DFT results

otherwise H-terminated Si(001)-2×1, band of the bend of GeH bonded to Ge and two Si (4 modes per cell) at the reacting site after the step Cl* + H* → HCl(g) (with one atom from each of two neighbouring top atoms that aren't dimerised (GeH-Cl and GeH-H); each site atom also has an outer H), supercell cross-section 2.4 nm² by r2SCAN+rVV10 (remark: the product may have lower forms) => lowest harmonic frequency in the band 540 cm⁻¹, max. harmonic freq. in the band 575 cm⁻¹
α-cristobalite SiO2(101) with 4.9 single silanols per nm², band of the bend of OH bonded to Si (mixed with the motion of the slab's own bonds; Si-O stretch of OH bonded to Si; the higher in wavenumber of 2 such; 3 modes per cell) at the reacting site before the step O-H* + Mo(NtBu)2(NMe2)2 → O-Mo(NtBu)2(NMe2)* + HNMe2, 1.6 nm² cell by r2SCAN+rVV10 (remark: such values missed their lab check in r2SCAN+rVV10) => lowest harmonic frequency in the band 955 cm⁻¹, max. harmonic freq. in the band 983 cm⁻¹
(0001) face of beta-Si₃N₄ carrying 6.0 NH₂ sites and 6.0 NH sites per nm², band of the wag of NH2 bonded to Si (3 modes per cell), supercell cross-section 1.5 nm² by r2SCAN+rVV10 (remark: such values missed their lab check in r2SCAN+rVV10; less sure, as it couples to atoms that were held) => lowest harmonic frequency in the band 542 cm⁻¹, max. harmonic freq. in the band 559 cm⁻¹
otherwise H-covered Ge(110), band of the bend of GeH bonded to three Ge (6 modes per cell) at the reacting site after the step Si2H6(g) → Si2H5* + H* (at two bonded surface atoms (bare Ge and bare Ge)), 1.4 nm² cell by r2SCAN+rVV10 (remark: the product may have lower forms) => lowest harmonic frequency in the band 554 cm⁻¹, max. harmonic freq. in the band 601 cm⁻¹
amorphous HfO2 with 6.7 OH per nm², band of the Hf-O stretch of OH bonded to Hf (3 modes per cell), 1.2 nm² cell by r2SCAN+rVV10 (remark: such values missed their lab check in r2SCAN+rVV10; one small patch, and a learned potential made the glass) => lowest harmonic frequency in the band 522 cm⁻¹, max. harmonic freq. in the band 573 cm⁻¹
hydroxyl-covered (0001) face of alpha-Al₂O₃ with 15.3 bridged OH groups/nm², band of the O-H stretch of hydrogen-bonded OH bonded to two Al and Hf (2 modes per cell) at the reacting site before the step O-HfCl3* + H2O → O-HfCl2(OH)* + HCl (earlier: HfCl4 binds at O-H and loses Cl as HCl), supercell cross-section 1.4 nm² by r2SCAN+rVV10 (remark: such values missed their lab check in r2SCAN+rVV10) => lowest harmonic frequency in the band 3372 cm⁻¹, max. harmonic freq. in the band 3402 cm⁻¹
(101̄0) face of AlN whose topmost Al atoms each carry one NH₂ and whose topmost N atoms each carry one H, band of the bend of NH bonded to three Al (the lower in wavenumber of 2 such; 2 modes per cell) at the reacting site before the step N-H* + SiMe3(NMe2) → N-SiMe3* + HNMe2, supercell cross-section 0.9 nm² by r2SCAN+rVV10 => lowest harmonic frequency in the band 941 cm⁻¹, max. harmonic freq. in the band 946 cm⁻¹
hydroxylated wurtzite ZnO(101̄0) surface with 3.0 terminal OH, 3.0 bridging OH and 3.0 adsorbed H₂O per nm², band of the wag of OH2 bonded to Zn (mixed with the rock of OH2 bonded to Zn; 4 modes per cell), supercell cross-section 1.3 nm² by r2SCAN+rVV10 (remark: such values missed their lab check in r2SCAN+rVV10) => lowest harmonic frequency in the band 1055 cm⁻¹, max. harmonic freq. in the band 1065 cm⁻¹